Simulation summary

Within HSE06+rVV10 on r2SCAN+rVV10 geometries, Ir single atom + V_S(top) + V_S(bottom), nearest pair, in free-standing 1T-PtS2 monolayer (adatom binding site, substrate supercell of 46 atoms) is found to have an E_HOMO vs. vacuum level on the side with the atom of -6.23 eV and a bottom empty electronic level, measured from the vacuum level on the side where the atom sits of -4.82 eV.
Within HSE06+rVV10 on r2SCAN+rVV10 geometries, Ir adatom on a free-standing h-BN monolayer with a 21.8° 5-7 grain boundary with B-B bonds (relaxed adsorption geometry, approach from above, periodic sheet of 96 atoms) (remark: the cell has a second, opposite boundary) is found to have an E_HOMO vs. vacuum level on the side with the atom of -5.79 eV and a bottom empty electronic level, measured from the vacuum level on the side where the atom sits of -3.03 eV.